Calculated properties

r²SCAN ΔSCF on r²SCAN+rVV10 geometries predicts that a surface Ga atom (bonded to 5 O, and to N of the adsorbate; 1.7 Å below the adsorbate-free surface's top heavy atom) beside the adsorbed product of the step O-H* + Zr(NMe2)4 → O-Zr(NMe2)3* + HNMe2 on OH-covered β-Ga2O3(010) (terminal hydroxyl density 5.8 nm⁻², bridging hydroxyl density 5.8 nm⁻²) (coverage 0.73 × 10¹⁴ cm⁻²) (remark: its lab check passed, but had no case like this; its calibration, in a metal, may not carry over; the product may have lower forms) has a Ga 2p3/2 binding energy (referenced to the vacuum level of the adsorbate-free surface, calibrated to one measured line) of 1122.07 eV.